First-principles data

Crystal & Case & Method & Remark & Result \\
\hline
bare W(110) slab & reaction Mo(NMe2)4 → C8H23MoN4* + H* (by C-H scission; Mo(NMe2)4 = tetrakis(dimethylamido)molybdenum) at a full inhibitor layer of aniline (bound by aniline → C6H6N* + ½ H2; 2.7 per nm²), less one molecule per cell,, 1.48 nm² supercell & rev-vdW-DF2//r2SCAN+rVV10 & not checked against measurements & ΔEr for forming the adsorbed products from the non-interacting reactants -1.38 eV \\
amorphous HfO2 with 6.7 OH per nm² on which Mo(cht)(CO)3 has adsorbed as Mo(cht)(CO)2* with release of CO & reaction Mo(cht)(CO)2* + H2 → Mo(cht)(CO)2(H2) (which leaves the surface), 1.19 nm² supercell & HSE06-D3(BJ)//r2SCAN+rVV10 & not checked against measurements; one patch of a glass that a learned potential made; the precursor's own reaction is doubtful; the reference surface relaxed to a lower form; the surface rearranged as it relaxed & ΔEr for forming the adsorbed products from the non-interacting reactants 0.08 eV; reaction energy including product desorption, relative to the separated reactants 1.36 eV; desorption energy E_des of the gas-phase product 1.28 eV \\
bare Cu(111) slab & reaction Rh(acac)3 → Rh(acac)2* + acac* (Rh(acac)3 = tris(acetylacetonato)rhodium), 1.48 nm² supercell & optB88-vdW//r2SCAN+rVV10 & not checked against measurements & reaction energy with the products still adsorbed and the surface annealed, referenced to the separated reactants -1.94 eV \\
distorted cubic TaN(100), bare & reaction Ru(EtCp)(NC4H4) → Ru(EtCp)* + NC4H4* (Ru(EtCp)(NC4H4) = (ethylcyclopentadienyl)(pyrrolyl)ruthenium), 1.54 nm² supercell & rev-vdW-DF2//r2SCAN+rVV10 & not checked against measurements; a structure isn't fully relaxed; its electronic state is in doubt; the ideal slab's distortion is peculiar to this cell & ΔEr for forming the adsorbed products from the non-interacting reactants -3.23 eV \\
model native oxide of Mo: a-MoO3, 4.1 OH nm⁻² & reaction [C2H5O]* + MoO2Cl2 → Cl* + [C2H5O]MoO2Cl at a full inhibitor layer of ethanol (bound by EtOH + OH* → C2H5O* + H2O; 3.4 per nm²), less one molecule per cell,, 1.46 nm² supercell & rev-vdW-DF2//r2SCAN+rVV10 & not checked against measurements; in the adsorbed product the ligand only bridges to the surface; one patch of a glass that a learned potential made & ΔEr for forming the adsorbed products from the non-interacting reactants -0.43 eV \\
Si(100)-(2×1), with one H on each dimer atom, carrying the product of Mo(cht)(CO)3 → Mo(cht)(CO)2* + CO & reaction Mo(cht)(CO)2* + H2 → Mo(cht)(CO)(H2)* + CO, 1.18 nm² cell & rev-vdW-DF2//r2SCAN+rVV10 & not checked against measurements & ΔEr for forming the adsorbed products from the non-interacting reactants 1.20 eV; reaction energy including product desorption, relative to the separated reactants 1.35 eV; desorption energy E_des of the gas-phase product 0.15 eV \\
a-Si3N4 slab terminated by NH2 (4.3 nm⁻²) and NH (4.3 nm⁻²) & reaction N-H* + MoO2Cl2 → N-MoO2Cl* + HCl at a full inhibitor layer of octylphosphonic acid (bound by OctPO3H2 + NH2* → PC8H18O3* + NH3; 4.3 per nm²), less one molecule per cell,, 1.16 nm² supercell & r2SCAN+rVV10 & not checked against measurements; its edge-sharing tetrahedra may be unusually reactive; one patch of a glass that a learned potential made; the reference layer relaxed to a lower form; the slab has a lower form & ΔEr for forming the adsorbed products from the non-interacting reactants 0.18 eV \\
Si0.5Ge0.5(100)-(2×1), with one H on each dimer atom & reaction Si3H8 → SiH(SiH3)2* + H* (opening one of the surface's Si-Ge bonds), 1.22 nm² cell & optB88-vdW//r2SCAN+rVV10 & not checked against measurements; one random arrangement of the alloy & ΔEr for forming the adsorbed products from the non-interacting reactants -0.59 eV \\
amorphous Ta2O5 with 4.7 OH per nm², carrying the product of O-H* + Ru(acac)3 → O-Ru(acac)2* + Hacac & reaction Ru(acac)2* + H2 → RuH(acac)* + Hacac, 1.27 nm² cell & rev-vdW-DF2//r2SCAN+rVV10 & not checked against measurements; a structure isn't fully relaxed; one patch of a glass that a learned potential made; the slab has a lower form & ΔEr for forming the adsorbed products from the non-interacting reactants 0.70 eV; reaction energy including product desorption, relative to the separated reactants 1.24 eV \\
clean TiN (100) facet & reaction Ru(tmm)(CO)3 → Ru(tmm)(CO)2* + CO* (Ru(tmm)(CO)3 = tricarbonyl(trimethylenemethane)ruthenium) at a full inhibitor layer of 1,2-ethanedithiol (bound by ethanedithiol → C2H5S2* + ½ H2; 3.4 per nm²), 1.78 nm² supercell & optB88-vdW//r2SCAN+rVV10 & not checked against measurements; the reference layer relaxed to a lower form & ΔEr for forming the adsorbed products from the non-interacting reactants 0.15 eV \\
bare Ru(0001) slab & reaction Ru(tmm)(CO)3 → Ru(tmm)(CO)2* + CO* (Ru(tmm)(CO)3 = tricarbonyl(trimethylenemethane)ruthenium) at a full inhibitor layer of butyltrihydroxysilane (bound by Si(nBu)(OH)3 → SiC4H11O3* + ½ H2; 5.1 per nm²), less one molecule per cell,, 1.57 nm² supercell & optB88-vdW//r2SCAN+rVV10 & not checked against measurements; the reference layer relaxed to a lower form & ΔEr for forming the adsorbed products from the non-interacting reactants 0.57 eV \\
native oxide of Co metal (wurtzite CoO(0001) model, 5.7 bridging OH groups per nm²) & reaction [C6H6N]* + MoO2Cl2 → Cl* + [C6H6N]MoO2Cl at a full inhibitor layer of aniline (bound by aniline + OH* → C6H6N* + H2O; 3.6 per nm²), less one molecule per cell,, 1.40 nm² supercell & HSE06-D3(BJ)//r2SCAN+rVV10 & not checked against measurements; other bonds change too & reaction energy including product desorption, relative to the separated reactants -0.42 eV \\
H-terminated Ge(100)-(2×1), one H per surface dimer atom & reaction Ge-H* + SiCl4 → Ge-SiCl3* + HCl, 1.28 nm² supercell & ωB97M-V//r2SCAN+rVV10 & not checked against measurements & ΔEr for forming the adsorbed products from the non-interacting reactants 0.04 eV; reaction energy including product desorption, relative to the separated reactants 0.22 eV; desorption energy E_des of the gas-phase product 0.18 eV \\
amorphous WO3 with 4.1 OH per nm² (a model of tungsten's native oxide), carrying the product of Mo(C6H6)2 → Mo(C6H6)* + C6H6 & reaction Mo(C6H6)* + H2 → MoH(C6H6)* + H* (with that H on an atom that held the fragment), 1.46 nm² supercell & HSE06-D3(BJ)//r2SCAN+rVV10 & not checked against measurements; one patch of a glass that a learned potential made; the precursor's own reaction is doubtful & ΔEr for forming the adsorbed products from the non-interacting reactants 0.58 eV \\
bare Co(0001) slab & reaction C4H10O3P* → C4H10O2P* + O* at a full inhibitor layer of butylphosphonic acid (bound by BuPO3H2 → PC4H10O3* + ½ H2; 5.4 per nm²), 1.47 nm² supercell & RPBE//r2SCAN+rVV10 & r2SCAN+rVV10 missed its lab check on layers' densities and losses; the products may lie far above their lowest places & ΔE_rxn to the adsorbed products 1.92 eV \\
wurtzite ZnO(0001) surface hydroxylated with 5.6 OH/nm² at bridging sites & reaction Ru(tmm)(CO)3 → Ru(tmm)(CO)2* + CO (Ru(tmm)(CO)3 = tricarbonyl(trimethylenemethane)ruthenium) at a full inhibitor layer of (dimethylamino)trimethylsilane (bound by SiMe3(NMe2) + H* → SiC3H9* + C2H7N; 2.8 per nm²), less one molecule per cell,, 1.44 nm² supercell & ωB97M-V//r2SCAN+rVV10 & not checked against measurements; the polar slab has an unscreened field & ΔEr for forming the adsorbed products from the non-interacting reactants 0.30 eV; reaction energy including product desorption, relative to the separated reactants 0.14 eV \\